Computed values

- Cu2O2Sr [I41/amd]: AMSET (on r2SCAN+U's bands) electron mobility in the photodiode 9.4 cm²/(V s), hole drift mobility in the photodiode 3.8 cm²/(V s)